Compound; Symmetry; Case; Theory; Atomic volume [Å3/atom]
trigonal Zn3S2Te; P3m1; -; PET-OMat-S+D3(BJ) (machine-learned potential); 22.2
trigonal SnSrTeO6; P312; -; DFT-PBEsol; 14.6
orthorhombic CuCsSe; Cmcm; +2.4% [100] uniaxial strain; DFT-PBEsol; 35.7
orthorhombic Hf3SiO8; Immm; -; PET-OMAD-S (machine-learned potential); 11.2